DFT results

| Formula | Space group | System | Theory | Remark | Result |
|---|---|---|---|---|---|
| anatase TiO2 with 4 In for Ti and 4 Ta for Ti in 8 formula units | - | lowest arrangement found, stress-free, space group P2/c, the ideal anatase cell's axes a ≤ b, single domain at 0 K and fixed strain | LDA | the same calculation in r2SCAN+rVV10 missed its lab check | smallest principal value of the zero-frequency dielectric tensor 10.3; second-largest principal static dielectric constant 11.8; largest eigenvalue of the static dielectric tensor 13.0 |
| O_i in amorphous InGaZnO4 with a low mass density of 4.75 g/cm³ | - | site forming a peroxide O–O dimer in charge state 0, first O bound to In (2.17, 2.25 Å), second to Zn (2.09 Å) and In (2.16 Å), Fermi energy at the conduction band edge, with respect to ½O2 | HISS | a learned potential made the glass; not checked against measurements, and a related check on crystals missed; one site in one model; includes a lasting rearrangement of the glass | E^f (q = -2) -2.25 eV |
| (0001)-oriented β-Si3N4 with 6.0 NH2 and 6.0 NH surface species per nm² | - | band of the symmetric C-H stretch of CH3 bonded to C (mixed with the antisymmetric C-H stretch of CH3 bonded to O; 2 modes per cell) at the reacting site after the step N-H* + Hf(MeCp)2Me(OMe) → N-Hf(MeCp)2(OMe)* + CH4, in-plane cell area of 1.5 nm² | GGA-PBEsol | such values missed their lab check in r2SCAN+rVV10; the product may have lower forms | ω_harm (intensity-weighted mean) 2945 cm-1 |
| Ta | Im-3m | dissolved Si | PBEsol on r2SCAN geometries | the same calculation in r2SCAN missed its lab check | equilibrium interstitial diffusion activation energy Q, measured from its lowest-energy site 3.49 eV |
| fluorinated monoclinic HfO2(-111), with 18.3 F per nm² | - | reaction Hf* + 4 F* + HI(g) → Hf vacancy + HfF3I(g) + HF(g) at a top Hf atom (originally bonded to already come out onto the surface, 6.3 Å from its site, and has 6 F), in a rebuilt form of the surface, 1.31 nm² cell | RPBE//r2SCAN+rVV10 | r2SCAN+rVV10 missed its lab check on which materials etch; the surface has many rebuilt forms, and lower ones may exist; the surface is metastable, as it has a lower form | overall reaction energy per removed atom 1.39 eV |
| bare W(110) | - | surface W atom (bonded to 10 W, and to Ru of the adsorbate; level with the adsorbate-free surface's top heavy atom; one of 4 alike) beside the adsorbed product of the step RuCp2 → Ru(C5H5)* + C5H5*, coverage 0.88 per nm² | RPBE ΔSCF on r2SCAN+rVV10 geometries | its lab check passed, but had no case like this; the product may have lower forms | W 4f7/2 core-level binding energy (CLBE, Fermi-level reference, aligned to one measured peak) 31.20 eV; W 4f7/2 binding energy shift relative to the substrate peak -0.19 eV |
| N2/RuAl(110) adsorption system with a bare substrate | - | molecular adsorbate, areal density 1.00 nm⁻² | r2SCAN+rVV10 | this method missed its lab check | adsorption energy, negative when adsorption is favourable -0.99 eV |
| non-crystalline In-Zn oxide of metal composition In:Zn = 1:1 | - | O atom (neighbours Zn at 1.91 Å (which has 4 O), In at 2.15 Å (5 O), In at 2.19 Å (6 O), In at 2.20 Å (6 O)), quenched, defect-free, sample ID 3, 1 eV broadening applied, energy calibrant: measured ZnO peak | r2SCAN with half a core hole | not checked against measurements; a learned potential made the glass | O K-edge absorption cross section at the 1st of 2 peaks 1.03 Mb; O K-edge XAS intensity at the top of peak 2 of 2 (as a cross section) 1.15 Mb |
| non-crystalline In-Zn oxide of metal composition In:Zn = 1:3 | - | O atom (bonded to 2 In and 2 Zn at 1.99 to 2.19 Å), defect-free, melt-quenched sample 4 | HSE06 on r2SCAN geometries | such values missed their lab check; a learned potential made the glass | ¹⁷O QCC (C_Q) 1.65 MHz |
| self-trapped holes (a peroxide at charge +2) in amorphous Ga2O3 | - | on atoms within a few Å of an O site at the top of the valence band, originally bonded to Ga at 1.76 Å, Ga at 1.83 Å, Fermi level at the conduction band minimum, against the perfect film | HSE | a learned potential made the glass; not checked against measurements, and a related check on crystals missed; a single hole may be bound too weakly; one site in one model | E^f (q = +1) 2.68 eV |
| Ge_2Si≡Ge• centre near the interface of SiO2 on relaxed Si0.25Ge0.75(001) | - | 0.5 Å into the Si0.25Ge0.75 from interface 2, total charge 0, reaction: Ge• + H2 → Ge-H + H | r²SCAN | one path at one site in one model; the released atom ends up bonded, not free; the reactants have a lower arrangement; only H's modes are counted, with one too many at the saddle; the same calculation in HSE06 missed its lab check | ΔZPE of the forward barrier for H -0.075 eV; ZPE correction to the forward barrier (D) -0.053 eV; zero-point shift of the backward barrier, protium -0.089 eV; ΔZPE‡_rev (D) -0.063 eV; ZPE correction to the reaction energy (H) 0.014 eV; zero-point energy contribution to ΔE of reaction, with deuterium 0.010 eV |
| orthorhombic GeSe | - | Ti substituting for Ge (TiGe), atoms exchanged with reservoirs of the pure elements | r2SCAN+rVV10 with HSE06 band edges | not checked against measurements | formation energy with the Fermi level at midgap -0.95 eV; most stable charge state with the Fermi level at midgap 0.00 e |
| zinc-blende GaSb | F-43m | interstitial As, with the pure elements as reservoirs | r2SCAN+rVV10 with HSE06 band edges | an unsure finite-size correction; a lower state may be missing; not checked against measurements | formation energy with the Fermi level at midgap 2.78 eV; most stable charge state with the Fermi level at midgap 1 e |
| cleavage of the InHI–H bond in gas-phase InH2I | - | - | CCSD(T)//ωB97X-D3(BJ) | not checked against measurements | bond cleavage energy at 0 K 2.89 eV |
| silicon (100)-(2×1) surface with one NH2 group and one hydrogen atom per dimer and the groups lined up on one side of the row | - | band of the N-H stretch of weakly hydrogen-bonded NH bonded to two Si (one mode per cell) at the reacting site after the step N-H* + SiMe3(NMe2) → N-SiMe3* + HNMe2, in-plane cell area of 1.2 nm² | GGA-PBEsol | not checked against measurements; the product may have lower forms; rough, from few k-points | IIR per cell (in-plane, x + y) 1000 km/mol |
| Pca2_1 ZrO2 (100) slab in vacuum (4 cation layers) | - | polar c axis, coverage of 2 H2O per 26 Å² on each face | HSE06 on r2SCAN+rVV10 geometries | not checked against measurements; sensitive to the arrangement of H; the k-mesh can miss a band edge | ionization energy averaged over both surfaces 7.20 eV; electron affinity averaged over both surfaces 1.42 eV; calculated energy band gap (counting any surface states) 5.78 eV |
| gas-phase ion-pair formation e⁻ + CH2SiMe3 → CH3Si(CH2)CH3⁺ + CH3⁻ + e⁻ | - | parent molecule: trimethylsilylmethyl radical | CCSD(T)//ωB97X-D3(BJ) | not checked against measurements | thermochemical threshold Eth(0 K) 10.02 eV |
| CH3CH(CH)NC(CH3)NCH(CH2)CH3* + O* → CH3CH(CH)NC(CH3)NCH(CH)CH3* + OH* on Co(0001) | - | - | rev-vdW-DF2 | this method missed its lab check; the barrier may be far too high, as the path may not begin at the reactant's lowest pose | reaction barrier referenced to the separately adsorbed reactants 1.30 eV |
| Ir2Al9 | P2_1/c | relaxed using the r2SCAN functional, a the shortest axis and c the longest | r2SCAN + spin-orbit coupling | - | vF (Fermi-surface average) 5.53 ×10⁵ m/s |
| gas-phase reaction Hf(nPr)4 → HfH(nPr)3 + propene | - | - | CCSD(T)//PBE0-D3(BJ) | not checked against measurements; the saddle lies below the separated products | HTS − H_reactants at 298 K, single step 107.5 kJ/mol |
| 4H-SiC | - | Ti substituting for Si (TiSi), 4H polytype, charge -1, spin 1/2, on the quasi-cubic site of Si, about C1 symmetry, nucleus: Si with 4 C at 1.83 to 1.90 Å, 3.08 Å from the atom with the most spin, mean of 2 alike | DD-PBE0 on HSE06 geometries | not fully relaxed; sensitive to the k-mesh; rough, as it's sensitive to the k-mesh; the isotropic part lacks core polarization | ²⁹Si a_iso -32.5 MHz; axial component b of the ²⁹Si hyperfine tensor (A∥ = a + 2b) -0.95 MHz |
| gaseous Ga(C5Me5) | - | name: (pentamethylcyclopentadienyl)gallium | r2SCAN-D4//ωB97X-D3(BJ) | not checked against measurements; a structure keeps a stray imaginary mode | adiabatic IE 7.09 eV |
| amorphous organosilicate dielectric (SiCOH) containing one -CH3 group per silicon atom (simulated as Si22C22O33H66) | - | reaction Si-O + H2O → Si-OH + H-O of one molecule with one Si-O bond, selected typical bond: 1.62 Å, target Si coordination: 3 O and 1 C, leaving O coordination: 2 Si, bond angle at that O: 168°, reported for the reaction's final state | r2SCAN+rVV10 | the glass is a bond-switching model | distance between the attacked Si and the leaving O 3.69 Å; distance between the attacked Si and the O of the molecule 1.65 Å; distance between the O of the molecule and the transferred H 1.76 Å; distance of the transferred hydrogen atom from the leaving oxygen atom 0.98 Å |
| ZrO2:Al,Ga (antipolar Pbca, Al = 6.25% of cations, Ga = 6.25% of cations, compensating V_O = 3.12% of O sites) | - | unstressed, disorder represented by a single Zr28Al2Ga2O62 quasirandom cell | r²SCAN | not checked against measurements; the polar phase is strongly distorted | total energy relative to the ferroelectric orthorhombic phase (Pca21) 34.3 meV per formula unit |